Simulation summary

formula; case; theory; remark; result
a-InGaZnO₄; "Ga atom (bonded to 4 O; 3.83 Å from the defect) at interstitial H (charge -1; as a hydroxyl; nearest metals Zn at 2.5 Å, Zn at 2.6 Å, In at 2.6 Å, In at 2.8 Å and Ga at 2.9 Å)"; LAK on r2SCAN geometries; "such values missed their lab check; a learned potential made the glass; metals trap two of the electrons, and in HSE06 such forms are almost never as stable as charge +1; includes a lasting rearrangement of the glass"; gallium-71 quadrupolar coupling C_Q -16.7 MHz
a-Ga₂O₃; "Ga atom (with a share of the trapped electrons; neighbours O at 1.89, 1.98, 2.03 and 2.04 Å; nearest metal Ga at 2.45 Å; 1.5 Å from the defect) at an O vacancy (charge 0; the missing O was bonded to 3 Ga; nearest metals Ga at 1.4 Å, Ga at 1.5 Å, Ga at 2.3 Å, Ga at 3.2 Å and Ga at 3.6 Å)"; LAK on r2SCAN geometries; "such values missed their lab check; a learned potential made the glass"; "gallium-71 quadrupolar coupling C_Q -24.9 MHz; asymmetry parameter of the nuclear quadrupole interaction 0.73"